Calculated properties

* oxygen vacancy (V_O) in the vicinity of the GeO2/Ge(111) interface, 3.0 Å from interface 1 in a-GeO2, coordinated by 2 Ge: HSE06 (remark: one site in one model; shallow levels aren't counted) Fermi-level-independent charge state within the band gap of Ge 0.00 e
* H_i in the interfacial region of SiO2 on Ge(001), z = 2.4 Å into a-SiO2 (z = 0 at interface 2), nearest bonded atoms 1 O at q = +1 and 1 H at q = -1: TASK (remark: one site in one model; shallow levels aren't counted; the defect moves or rebonds away from this site) Fermi-level-independent charge state within the band gap of Ge -1 e